Relaxed structures from a DFT study of Nb on Si's site at the C core of the 90° Shockley partial in SiC (F-43m)

They can include metastable forms and reference structures, such as a clean host or a free molecule. Learned potentials proposed many of the starting structures, and made any amorphous part.

The defect in the dipole's cell (C288NbSi287, net moment 0.9 μB), relaxed in r2SCAN:
576
Lattice="15.0888 -15.1411 0.0158 16.9147 15.1411 -0.0209 0 0 12.3218" pbc="T T T"
Si 17.457 -12.285 0.011
C 12.052 -10.416 0.01
Si 13.833 -9.778 0.01
C 8.442 -7.881 0.017
C 13.818 -7.885 0.007
Si 15.6 -7.254 0.007
Si 20.9 -7.254 0.006
C 15.632 -5.366 0.008
C 20.924 -5.377 0.008
Si 6.602 -4.694 0.011
Si 17.41 -4.731 0.012
C 22.752 -2.897 0.028
C 27.849 -2.918 0.01
C 6.525 -2.802 0.006
C 17.53 -2.844 0.002
Si 2.877 -2.195 0.011
Si 14.031 -2.199 0.001
C 2.615 -0.307 0.032
C 14.296 -0.316 0.002
Si 0.811 0.322 0.004
Si 6.051 0.36 0.016
C 16.281 2.212 -0.003
C 27.266 2.157 0.005
Si 18.081 2.845 -0.007
Si 29.043 2.831 -0.006
Si 12.828 2.893 -0.001
C 18.156 4.736 0
C 23.549 4.685 0.028
C 12.87 4.762 0.006
Si 25.351 5.334 0.005
Si 9.352 5.368 -0.005
Si 14.635 5.374 0.003
Si 19.951 5.358 0.004
C 9.353 7.221 0.016
C 14.64 7.254 0.006
C 19.969 7.256 0.002
Si 11.118 7.843 0.028
Si 16.406 7.887 0
Si 21.758 7.89 0.006
C 16.368 9.775 -0.004
C 21.733 9.792 -0.004
Si 12.851 10.354 0.016
Si 18.132 10.41 -0.007
C 18.032 12.299 -0.015
Si 14.476 12.909 -0.016
Si 22.695 -4.779 0.079
Si 10.917 0.494 0.137
Si 23.541 2.762 0.066
C 11.112 9.709 0.069
Si 24.524 -2.318 0.178
C 25.058 -0.497 0.609
Si 8.817 0.501 1.165
C 26.592 -0.495 1.317
C 9.409 -2.733 1.448
C 13.051 -12.936 1.547
C 14.736 -10.407 1.548
C 20.03 -10.366 1.53
Si 16.503 -9.771 1.547
C 11.127 -7.888 1.547
C 16.487 -7.885 1.545
C 21.777 -7.881 1.538
Si 12.925 -7.254 1.548
Si 18.255 -7.249 1.544
C 12.96 -5.354 1.548
C 18.284 -5.368 1.544
C 7.549 -5.296 1.547
Si 9.366 -4.662 1.508
Si 14.762 -4.729 1.547
C 20.144 -2.865 1.539
C 14.874 -2.838 1.547
Si 11.338 -2.154 1.525
Si 16.687 -2.201 1.54
C 22.17 -0.375 1.49
C 16.936 -0.316 1.525
Si 18.756 0.317 1.498
Si 30.175 0.313 1.512
C 3.26 2.229 1.533
C 13.651 2.218 1.54
C 18.962 2.204 1.528
C 8.45 2.317 1.466
Si 15.429 2.848 1.54
Si 20.792 2.812 1.533
Si 4.982 2.903 1.516
Si 10.205 2.936 1.526
C 15.499 4.736 1.542
C 20.848 4.715 1.542
C 26.243 4.667 1.539
C 10.226 4.785 1.543
Si 6.696 5.4 1.508
Si 11.996 5.373 1.547
Si 17.279 5.369 1.54
C 17.294 7.261 1.541
C 22.668 7.255 1.549
Si 13.758 7.869 1.55
Si 19.075 7.893 1.54
C 19.044 9.789 1.536
Si 15.474 10.395 1.54
Si 20.824 10.432 1.535
C 15.374 12.28 1.525
Si 17.113 12.931 1.524
C 16.887 14.822 1.519
Si 14.813 -12.295 1.55
Si 11.129 -9.803 1.552
Si 23.549 -7.3 1.559
Si 7.545 -7.229 1.559
C 23.548 -5.449 1.583
Si 25.3 -4.839 1.635
Si 20.053 -4.747 1.551
C 3.826 -2.811 1.555
Si 21.915 -2.261 1.558
Si 26.969 -2.329 1.557
Si 5.612 -2.144 1.568
C 5.336 -0.256 1.613
C 11.759 -0.302 1.588
Si 3.481 0.344 1.563
Si 13.504 0.325 1.558
Si 26.267 2.73 1.553
Si 22.654 5.333 1.567
C 11.997 7.237 1.561
C 13.728 9.747 1.555
C 25.265 -2.996 1.718
C 24.382 2.11 1.657
Si 23.918 0.239 1.87
C 9.094 -0.278 2.893
Si 8.602 -2.106 3.021
C 29.279 -0.337 3.011
Si 21.334 0.279 3.017
Si 27.403 0.266 2.965
Si 7.58 2.944 3.014
C 7.581 4.801 3.042
C 15.714 -12.926 3.089
Si 17.464 -12.286 3.092
C 12.049 -10.423 3.088
C 17.394 -10.402 3.086
Si 13.832 -9.782 3.087
Si 19.147 -9.76 3.081
C 8.441 -7.883 3.096
C 13.82 -7.889 3.086
C 19.129 -7.887 3.082
Si 15.602 -7.255 3.084
Si 20.891 -7.272 3.079
Si 10.235 -7.23 3.084
C 15.639 -5.367 3.083
C 20.899 -5.413 3.084
C 10.254 -5.304 3.071
Si 22.663 -4.841 3.094
Si 12.076 -4.705 3.086
Si 17.42 -4.731 3.082
Si 6.654 -4.636 3.093
C 22.673 -3.015 3.087
C 27.851 -2.905 3.103
C 12.162 -2.808 3.095
C 17.529 -2.846 3.078
C 6.646 -2.668 3.091
Si 2.869 -2.197 3.089
Si 14.021 -2.192 3.089
Si 19.314 -2.216 3.075
C 2.624 -0.306 3.087
C 14.298 -0.31 3.111
C 19.544 -0.33 3.055
Si 0.823 0.324 3.071
Si 10.869 0.341 3.091
Si 16.104 0.324 3.085
C 11.02 2.231 3.06
C 16.288 2.213 3.077
C 21.657 2.163 3.095
C 27.242 2.163 3.065
C 5.823 2.352 3.068
Si 12.795 2.849 3.076
Si 18.087 2.844 3.072
Si 29.031 2.82 3.061
C 12.853 4.731 3.084
C 18.162 4.738 3.078
C 23.546 4.685 3.128
Si 25.351 5.33 3.086
Si 9.347 5.391 3.074
Si 14.625 5.359 3.083
Si 19.958 5.363 3.082
C 9.345 7.246 3.084
C 14.636 7.242 3.086
C 19.979 7.268 3.08
Si 11.115 7.841 3.104
Si 16.403 7.882 3.081
Si 21.773 7.907 3.085
C 11.1 9.695 3.132
C 16.369 9.77 3.078
C 21.764 9.831 3.076
Si 12.837 10.356 3.096
Si 18.131 10.407 3.074
C 18.028 12.297 3.065
Si 14.469 12.917 3.057
Si 6.015 0.5 3.215
Si 23.53 2.763 3.185
Si 24.355 -2.344 3.269
C 23.844 -0.512 3.731
Si 8.108 0.507 4.249
C 22.303 -0.494 4.4
C 26.733 -0.382 4.548
C 8.44 2.319 4.549
C 13.037 -12.939 4.622
Si 14.807 -12.3 4.628
C 14.732 -10.41 4.628
C 20.029 -10.362 4.63
Si 11.147 -9.78 4.629
Si 16.5 -9.774 4.626
C 11.137 -7.875 4.623
C 16.484 -7.888 4.625
C 21.778 -7.879 4.62
Si 18.251 -7.253 4.621
Si 23.548 -7.288 4.631
Si 7.544 -7.23 4.637
Si 12.931 -7.249 4.624
C 12.965 -5.355 4.62
C 18.278 -5.374 4.621
C 23.548 -5.43 4.626
C 7.549 -5.3 4.633
Si 20.046 -4.759 4.614
Si 9.364 -4.664 4.623
Si 14.765 -4.729 4.621
C 20.129 -2.887 4.617
C 3.808 -2.83 4.623
C 14.88 -2.843 4.622
C 9.402 -2.736 4.619
Si 21.896 -2.316 4.6
Si 26.962 -2.272 4.632
Si 16.689 -2.201 4.617
Si 5.577 -2.145 4.628
C 16.939 -0.317 4.62
Si 3.419 0.335 4.646
Si 13.44 0.337 4.647
Si 18.737 0.322 4.6
Si 30.154 0.31 4.571
C 3.253 2.23 4.622
C 13.64 2.22 4.621
C 18.95 2.21 4.615
Si 15.427 2.845 4.617
Si 20.772 2.828 4.618
Si 26.337 2.809 4.637
Si 4.978 2.909 4.619
Si 10.199 2.892 4.597
C 15.497 4.734 4.622
C 20.841 4.726 4.626
C 26.278 4.712 4.622
C 10.222 4.758 4.606
Si 22.647 5.345 4.648
Si 6.698 5.398 4.592
Si 11.991 5.362 4.625
Si 17.279 5.365 4.62
C 11.995 7.23 4.637
C 17.293 7.257 4.621
C 22.665 7.262 4.63
Si 13.757 7.863 4.627
Si 19.073 7.888 4.62
C 13.728 9.739 4.625
C 19.041 9.782 4.614
Si 15.473 10.396 4.615
Si 20.818 10.423 4.614
C 15.372 12.286 4.602
Si 17.113 12.932 4.602
C 16.889 14.824 4.584
Si 25.308 -4.827 4.679
C 25.279 -2.976 4.74
Si 11.295 -2.156 4.652
C 5.163 -0.282 4.681
C 11.577 -0.272 4.695
C 24.555 2.143 4.741
Si 24.988 0.263 4.952
C 7.825 -0.283 5.96
Si 21.505 0.277 6.038
Si 22.689 -4.774 6.13
Si 19.319 -2.209 6.142
Si 8.322 -2.139 6.093
C 19.632 -0.332 6.098
C 29.361 -0.34 6.126
Si 27.568 0.265 6.081
C 21.688 2.168 6.134
C 5.874 2.256 6.144
Si 7.589 2.929 6.101
C 7.58 4.788 6.127
Si 9.351 5.37 6.141
C 9.351 7.224 6.143
C 18.032 12.299 6.146
Si 14.475 12.909 6.143
C 15.708 -12.927 6.17
Si 17.457 -12.285 6.172
C 12.052 -10.416 6.171
C 17.393 -10.397 6.168
Si 13.833 -9.779 6.17
Si 19.145 -9.743 6.161
C 8.442 -7.88 6.177
C 13.818 -7.885 6.166
C 19.134 -7.868 6.163
Si 15.6 -7.254 6.165
Si 20.899 -7.254 6.155
Si 10.239 -7.24 6.164
C 15.631 -5.366 6.162
C 20.921 -5.376 6.161
C 10.269 -5.329 6.151
Si 6.602 -4.694 6.172
Si 12.087 -4.716 6.162
Si 17.409 -4.73 6.153
C 22.749 -2.892 6.173
C 27.849 -2.918 6.167
C 6.525 -2.802 6.167
C 12.194 -2.826 6.161
C 17.529 -2.844 6.157
Si 2.877 -2.195 6.172
Si 14.031 -2.199 6.162
C 2.615 -0.308 6.193
C 14.296 -0.316 6.164
Si 0.811 0.322 6.165
Si 16.094 0.323 6.152
Si 6.051 0.36 6.177
C 16.281 2.212 6.159
C 27.266 2.157 6.166
C 11.074 2.342 6.154
Si 18.081 2.845 6.155
Si 23.541 2.763 6.224
Si 29.042 2.831 6.154
Si 12.829 2.893 6.161
C 18.157 4.736 6.162
C 23.549 4.686 6.189
C 12.871 4.762 6.167
Si 25.351 5.334 6.165
Si 14.635 5.374 6.164
Si 19.952 5.358 6.165
C 14.64 7.254 6.168
C 19.969 7.256 6.163
Si 11.116 7.843 6.175
Si 16.406 7.887 6.161
Si 21.758 7.89 6.168
C 11.106 9.71 6.194
C 16.368 9.775 6.158
C 21.733 9.792 6.157
Si 12.848 10.354 6.16
Si 18.132 10.41 6.154
Si 24.523 -2.319 6.327
Si 10.917 0.494 6.299
C 25.056 -0.5 6.767
Si 8.817 0.501 7.326
C 26.591 -0.495 7.477
C 23.611 -5.483 7.586
C 9.409 -2.733 7.609
C 22.168 -0.361 7.64
C 8.45 2.317 7.626
C 13.05 -12.936 7.707
Si 14.812 -12.296 7.711
C 14.735 -10.408 7.709
C 20.029 -10.367 7.691
Si 11.129 -9.803 7.712
Si 16.501 -9.773 7.707
C 11.127 -7.888 7.707
C 16.484 -7.887 7.705
C 21.775 -7.88 7.696
Si 12.926 -7.254 7.708
Si 18.248 -7.251 7.699
Si 23.558 -7.333 7.689
Si 7.545 -7.229 7.72
C 12.961 -5.355 7.708
C 18.264 -5.369 7.692
C 7.55 -5.296 7.708
Si 9.367 -4.661 7.669
Si 14.764 -4.73 7.705
Si 20.018 -4.736 7.671
C 20.136 -2.86 7.691
C 3.826 -2.811 7.716
C 14.876 -2.839 7.708
Si 26.973 -2.326 7.714
Si 11.338 -2.154 7.687
Si 16.689 -2.203 7.699
Si 21.895 -2.234 7.672
Si 5.612 -2.144 7.729
C 16.938 -0.318 7.686
Si 3.481 0.343 7.724
Si 13.504 0.325 7.72
Si 18.758 0.316 7.657
Si 30.174 0.312 7.672
C 3.259 2.229 7.694
C 13.651 2.218 7.702
C 18.963 2.203 7.689
Si 26.268 2.731 7.713
Si 15.429 2.848 7.701
Si 20.793 2.811 7.693
Si 4.982 2.901 7.676
Si 10.204 2.94 7.686
C 15.499 4.737 7.704
C 20.848 4.714 7.704
C 26.243 4.667 7.7
C 10.222 4.792 7.699
Si 22.654 5.333 7.728
Si 6.695 5.394 7.666
Si 11.994 5.375 7.706
Si 17.279 5.368 7.702
C 11.992 7.242 7.718
C 17.294 7.26 7.702
C 22.668 7.255 7.71
Si 13.755 7.87 7.708
Si 19.074 7.892 7.702
C 13.72 9.748 7.71
C 19.044 9.789 7.697
Si 15.47 10.395 7.698
Si 20.824 10.432 7.696
C 15.372 12.28 7.685
Si 17.112 12.931 7.684
C 16.887 14.821 7.679
Si 25.341 -4.835 7.765
C 5.336 -0.256 7.774
C 11.759 -0.301 7.75
C 24.382 2.112 7.817
C 25.264 -2.996 7.874
Si 23.918 0.245 8.022
C 9.094 -0.278 9.054
Si 27.404 0.267 9.125
C 15.712 -12.928 9.25
C 12.048 -10.423 9.249
C 17.389 -10.407 9.247
Si 13.831 -9.783 9.248
Si 19.141 -9.771 9.241
C 13.819 -7.89 9.247
C 19.114 -7.899 9.243
Si 15.6 -7.257 9.246
Si 20.871 -7.307 9.239
Si 10.235 -7.23 9.245
C 15.637 -5.369 9.245
C 20.759 -5.439 9.241
C 10.255 -5.304 9.231
Si 12.078 -4.705 9.247
Si 17.415 -4.732 9.243
C 22.653 -2.92 9.231
C 17.531 -2.849 9.24
Si 2.869 -2.197 9.25
Si 19.312 -2.215 9.235
Si 8.602 -2.106 9.182
C 2.623 -0.306 9.248
C 19.548 -0.332 9.216
C 29.278 -0.337 9.172
Si 0.822 0.322 9.231
Si 16.105 0.322 9.246
Si 21.335 0.279 9.178
C 11.018 2.235 9.221
C 16.289 2.212 9.239
C 27.241 2.163 9.226
C 5.822 2.352 9.229
Si 18.088 2.843 9.234
Si 29.031 2.82 9.221
Si 7.579 2.943 9.175
Si 12.794 2.851 9.237
C 12.85 4.734 9.245
C 18.162 4.737 9.239
C 7.58 4.802 9.202
Si 25.351 5.331 9.247
Si 9.346 5.39 9.235
Si 14.624 5.36 9.243
Si 19.958 5.361 9.243
C 14.632 7.244 9.247
C 9.34 7.254 9.244
C 19.979 7.267 9.241
Si 16.401 7.882 9.242
Si 21.773 7.907 9.246
C 16.364 9.771 9.238
C 21.764 9.831 9.236
Si 18.129 10.407 9.235
C 18.027 12.297 9.226
Si 14.47 12.917 9.217
Si 17.462 -12.29 9.253
C 8.441 -7.883 9.257
Nb 22.685 -4.89 9.268
Si 6.654 -4.637 9.254
C 27.85 -2.904 9.264
C 12.163 -2.808 9.256
C 6.646 -2.668 9.252
Si 14.023 -2.193 9.251
C 14.3 -0.311 9.272
Si 10.869 0.343 9.252
C 21.659 2.162 9.256
Si 23.531 2.764 9.346
C 23.546 4.685 9.289
Si 11.116 7.842 9.264
C 11.095 9.699 9.293
Si 12.84 10.358 9.257
Si 24.383 -2.325 9.43
Si 6.015 0.5 9.376
C 23.845 -0.503 9.896
Si 8.108 0.508 10.411
C 22.308 -0.488 10.568
C 26.735 -0.381 10.71
Si 30.154 0.31 10.732
C 8.439 2.32 10.71
C 16.889 14.824 10.745
C 13.036 -12.939 10.783
Si 14.806 -12.301 10.789
C 14.731 -10.412 10.79
C 20.028 -10.363 10.791
Si 11.147 -9.78 10.79
Si 16.498 -9.776 10.788
C 11.137 -7.875 10.784
C 16.481 -7.89 10.787
C 21.778 -7.876 10.782
Si 18.245 -7.257 10.789
Si 23.563 -7.326 10.825
Si 7.544 -7.23 10.798
Si 12.931 -7.249 10.785
C 12.967 -5.355 10.782
C 18.259 -5.377 10.796
C 7.549 -5.3 10.793
Si 20.012 -4.753 10.814
Si 9.364 -4.664 10.783
Si 14.767 -4.73 10.785
C 20.124 -2.886 10.784
C 3.808 -2.83 10.784
C 14.883 -2.844 10.784
C 9.402 -2.735 10.78
Si 21.882 -2.301 10.803
Si 26.968 -2.269 10.797
Si 11.296 -2.156 10.812
Si 16.692 -2.203 10.781
Si 5.577 -2.145 10.789
C 5.163 -0.282 10.842
C 16.941 -0.319 10.781
Si 3.419 0.335 10.807
Si 13.44 0.337 10.807
Si 18.739 0.319 10.763
C 3.253 2.229 10.783
C 13.64 2.22 10.781
C 18.951 2.208 10.777
Si 15.427 2.845 10.777
Si 20.773 2.825 10.781
Si 26.338 2.81 10.798
Si 4.978 2.907 10.781
Si 10.198 2.895 10.759
C 15.497 4.735 10.782
C 20.841 4.724 10.787
C 26.278 4.712 10.783
C 10.218 4.764 10.771
Si 22.647 5.344 10.81
Si 6.698 5.393 10.755
Si 11.989 5.365 10.788
Si 17.278 5.365 10.78
C 11.99 7.234 10.801
C 17.292 7.257 10.781
C 22.665 7.261 10.791
Si 13.754 7.864 10.789
Si 19.073 7.888 10.781
C 13.723 9.74 10.791
C 19.04 9.782 10.775
Si 15.47 10.396 10.777
Si 20.818 10.423 10.775
C 15.371 12.286 10.764
Si 17.113 12.932 10.763
Si 25.354 -4.825 10.876
C 25.279 -2.975 10.906
C 11.577 -0.271 10.855
C 24.556 2.144 10.903
C 23.625 -5.474 10.952
Si 24.992 0.268 11.121
C 7.825 -0.284 12.121
Si 21.506 0.274 12.217
Si 27.569 0.265 12.245
C 15.708 -12.927 12.331
C 17.393 -10.397 12.329
Si 19.145 -9.743 12.324
C 19.134 -7.868 12.324
Si 10.239 -7.24 12.325
C 10.269 -5.329 12.312
Si 12.087 -4.716 12.323
C 12.193 -2.826 12.321
Si 19.321 -2.211 12.319
Si 8.322 -2.139 12.254
C 19.633 -0.333 12.264
C 29.362 -0.34 12.288
Si 16.094 0.323 12.312
C 21.689 2.166 12.299
C 5.874 2.257 12.305
C 11.074 2.342 12.314
Si 7.589 2.929 12.263
C 7.58 4.788 12.289
